Simulation summary

Crystal; Symmetry; Case; Functional; Remark; Result
GdVO4; I41/amd; -; SOGGA11; -; maximum local spin moment 6.783 μ_B
B2 PtAl; Pm-3m; -; BLYP; -; density of states N(E) averaged over approximately EF ± 0.4 eV 0.337 states/eV per atom
YHI2; R3m; -; r2SCAN+D3(BJ); -; B0 26 GPa
TlCuBiCl6; C2; (100) facet, slab thickness = 3.5 Å; GAM; -; maximum local spin moment 0.440 μ_B
Au2Zn3; Fdd2; (100) facet, slab thickness = 9.2 Å; HSE06; -; work function φ 4.67 eV
Ag2GeS2Te; Cmc2_1; -; r²SCAN; -; heat of formation -0.22 eV per atom
Ti5Sn; Cmmm; (100) facet, slab thickness = 8.0 Å; GGA-PBEsol; -; work function φ 4.06 eV
Cs2CaH4; I4/mmm; neutral H vacancy (1-fold site), 35-atom cell; PBEsol0; -; "computed max. energy gap near EF 2.802 eV; computed highest occupied to lowest unoccupied eigenvalue gap 1.661 eV; net spin magnetisation per cell 1 μ_B; maximum local spin moment 0.030 μ_B"
Co2MoSi3; R3m; -; GGA-PBEsol; doubtful: the gap is so narrow that the bands may be inverted; directionally averaged hole effective mass (harmonic mean) 0.930 m_0
VSn2; P6_422; (0001) facet, slab thickness = 4.9 Å; r²SCAN; -; surface energy γ 0.66 J/m2
GdNiAl; P-62m; lutetium incorporated on the gadolinium sublattice, 1-in-9 replacement; r²SCAN; -; "density of states N(E) averaged over approximately EF ± 0.4 eV 0.668 states/eV per atom; near-EF spin polarization 6.24 %; net spin magnetisation per cell 58.85 μ_B; maximum local spin moment 7.169 μ_B"
Tl2ZrBr6; R-3; -; rev-vdW-DF2; -; heat of formation -1.44 eV per atom
Cd3ZnS4; R3m; neutral missing cadmium atom (site 1 of 3), 32-atom supercell; GGA-PBEsol; doubtful: the moment doesn't fit the electron count, so bands are partly filled on this k-mesh; "net spin magnetisation per cell 1.206 μ_B; maximum local spin moment 0.211 μ_B"
MgCd2ZnO4; Cm; neutral missing zinc atom (site 1 of 2), 32-atom supercell; r²SCAN; -; "mean radial displacement of the defect's first coordination shell (positive outward) 0.451 angstrom; maximum atomic displacement in the host lattice 0.726 angstrom"
delta-Pd2Al3; P-3m1; rhodium incorporated on the aluminum sublattice (6-fold site), 1-in-27 replacement; MS-PBEl; doubtful: it includes the strain energy of another functional's geometry; substitution energy 2.38 eV
K3CrO8; I-42m; -; r2SCAN+rVV10; -; maximum local spin moment 1.114 μ_B
LaPtAs; P-6m2; (11-20) facet, slab thickness = 10.8 Å; N12; -; surface energy γ 1.16 J/m2
Pd3NiGe4; Pm; -; TASK; -; density of states N(E) averaged over approximately EF ± 0.4 eV 0.281 states/eV per atom
MnNiS4; -; As substituting for S (next to 1 Mn and 2 Ni) in a sheet, 1 in 24; GGA-PBEsol; -; computed highest occupied to lowest unoccupied eigenvalue gap 0.000 eV
CoNi2; -; (001) film, t_film ≈ 12 Å, surface ∥ parent {111}_cubic, outermost Ni → Cu; GGA-PBEsol; -; "density of states N(E) averaged over approximately EF ± 0.2 eV 1.147 states/eV per atom; near-EF spin polarization -68.56 %; maximum local spin moment 1.731 μ_B"
TiI2O7; Cmc2_1; neutral missing oxygen atom (site 4 of 4), 40-atom supercell; r2SCAN+rVV10; -; "computed max. energy gap near EF 2.211 eV; computed highest occupied to lowest unoccupied eigenvalue gap 2.211 eV"
L12 FePd3; -; indium incorporated on the palladium sublattice, 1-in-24 replacement; r²SCAN; -; substitution energy -0.58 eV
MoVSe4; Pm; sheet, 2 ML; LDA; -; work function φ 5.74 eV
Fe2Si (diiron silicide); P-3m1; (11-20) facet, slab thickness = 3.9 Å; PBEsol+SOC; -; magnetic moment per atom 1.26 μ_B/atom